DFT results

[DFT (PBEsol)] monoclinic Li₃O₃PS [Cm] (remark: doubtful: the cell and its end members may not have kept one structure): energy of mixing from Li3PO4 and Li3PS4 in the I-42m structure = 55.53 meV/atom